Computed values

near-interface Si2O≡Si• center with added H in HfSiO4/Si(001), 0.6 Å into the Si from interface 2, the lower (001) face of Si against HfSiO4 by HISS (remark: one site in one model; a lower structure may be missing; the same calculation in HSE06 missed its lab check) → detachment energy of hydrogen as a free atom, with the charge state staying at 0 3.58 eV, E_bind (isolated H atom reference, EF = E_VBM(Si), > 0 if bound) 3.10 eV, hydrogen binding energy referenced to the free atom for a Fermi level in the middle of the silicon band gap (positive when bound) 3.58 eV, binding energy referenced to a single H atom in vacuum (n-type limit with EF at the Si CBM, positive for exothermic binding) 3.58 eV
W(110) with no preadsorbed species, band of the antisymmetric deformation of CH3 bonded to Si (2 modes per cell) at the reacting site after the step SiMe3(NMe2) → SiMe3* + NMe2*, 1.1 nm² cell by rev-vdW-DF2 (remark: such values missed their lab check in r2SCAN+rVV10; the product may have lower forms) → intensity-weighted average harmonic wavenumber 1392 cm-1
wurtzite gallium mononitride (space group P63mc), substitutional manganese impurity at the gallium site complexed with a substitutional germanium impurity at the gallium site, charge +1, spin 2, about C1 symmetry, nucleus: N with 1 Mn at 1.92 Å and 3 Ga at 1.97 Å, 1.92 Å from the atom with the most spin by DD-PBE0 on HSE06 geometries → a_iso(¹⁴N) -3.16 MHz, ¹⁴N anisotropic hyperfine constant b (A∥ = a + 2b) -1.64 MHz, ¹⁴N quadrupole coupling constant e²qQ/h 0.94 MHz, Voronoi atomic spin population ρ -0.069 electrons
amorphous InGaZnO4, O atom (bonded to 2 Ga and 1 Zn; 3.20 Å from the defect) at an O vacancy (charge +2; the missing O was bonded to 1 In and 2 Zn; nearest metals Zn at 2.0 Å, In at 2.2 Å, Zn at 2.4 Å, Ga at 2.7 Å and Ga at 2.7 Å) by DFT (r2SCAN) (remark: such values missed their lab check; a learned potential made the glass) → nuclear quadrupole coupling constant C_Q of ¹⁷O 5.78 MHz, quadrupolar asymmetry parameter ηQ 0.41
CoSi (cobalt monosilicide) (space group P213), migration of the boron interstitial, under 1 bar each of B2H6 and H2, as if the solution stayed dilute and no compound formed by PBEsol + harmonic transition-state theory on rescaled r2SCAN geometries and vibrations (remark: not checked against measurements) → log10 permeability in atoms/(m·s) at 100 °C -29.6, log10 permeability in atoms/(m·s) at 400 °C -4.0, log10 permeability in atoms/(m·s) at 800 °C 8.0
reaction Al(iPr-amd)Cl* → AlCl* + iPr-amd* on Al-terminated NiAl(100), iPr-amd: N,N'-diisopropylacetamidinate by harmonic transition-state theory on r2SCAN+rVV10//rev-vdW-DF2 (remark: the same calculation in rev-vdW-DF2 missed its lab check on barriers; DFT didn't follow the whole path) → log10 of the forward rate constant in s⁻¹ at 200 °C 1.0, log10 of the forward rate constant in s⁻¹ at 300 °C 3.2, log10 of the forward rate constant in s⁻¹ at 400 °C 4.7, log₁₀(k_−1/s⁻¹), reverse step, per site with θ = 1 for each reacting adsorbate, T = 300 °C -0.6
w-aluminium nitride, hydrogen in an interstitial position complexed with a substitutional yttrium impurity at the aluminum site, charge -1, atom: N with 3 Al at 1.82 to 1.88 Å and 1 Y at 2.18 Å, 2.2 Å from the defect by r2SCAN ΔSCF (remark: such values missed their lab check) → N 1s core-level shift relative to the perfect crystal -1.36 eV, N 1s BE shift due to initial-state effects, relative to the perfect lattice -1.23 eV, final-state contribution to the N 1s core-level shift relative to the perfect crystal -0.13 eV
reduction half-reaction [PtCl(OH)3(H2O)2] + 2 e⁻ ⇌ [PtCl(OH)3]²⁻ + 2 H2O in aqueous solution by r2SCAN-D4/SMD//B3LYP-D4 with no outer waters and a literature proton hydration energy (remark: the same calculation in ωB97M-V/SMD missed its lab check; the method's mean absolute error on like measurements is 0.26 V) → standard reduction potential on the SHE scale 0.28 V
bare α-Al2O3(0001), one impact of a neutral 25 eV Ar atom, incident along the normal, aimed at a point 0.1 Å from the highest Al atom, on a line that passes 0.10 Å from Al at the top and 1.61 Å from O 0.1 Å below the top, slab at 0 K by r2SCAN molecular dynamics (remark: not checked against measurements; one trajectory, not a mean) → kinetic energy of the scattered Ar 1.78 eV, reflected Ar energy as a percentage of its incident energy 7.1 %, outgoing angle of the reflected argon atom with respect to the surface normal 5 °, Ar scattering angle on reflection (0 = undeflected) 175 °
m-hafnium(IV) oxide, substitutional tungsten impurity at the hafnium site complexed with a substitutional barium impurity at the hafnium site, charge -1, spin 1/2, about C1 symmetry, nucleus: W with 6 O at 1.76 to 2.11 Å, part of the defect and with the most spin by PBEsol on HSE06 geometries (remark: transition-metal guests' couplings missed their lab check; much of the isotropic part may be the PAW potential's error; the PAW potential made test molecules' isotropic parts too large; the orbital term is left out, and may be large; the isotropic part lacks core polarization) → A_iso(¹⁸³W) -116 MHz
gas-phase dissociative electron attachment e⁻ + SiF2(OtBu) → SiF2 + OtBu⁻ by CCSD(T)//ωB97X-D3(BJ) (remark: not checked against measurements) → thermodynamic threshold energy at 0 K 1.10 eV
hydroxylated anatase TiO2(001), with 4.7 terminal OH per nm², C atom (bonded to 2 H, N and C; one of 2 alike) of intact adsorbed trimethyl(pyrrolidino)silane, coverage 0.78 per nm² by PBEsol ΔSCF on r2SCAN+rVV10 geometries (remark: its lab check passed, but had no case like this; the real surface's full reconstruction is left out; at best metastable, as a reacted form is lower) → C 1s BE (vs. E_vac of the adsorbate-free surface, one-point calibration to experiment) 290.44 eV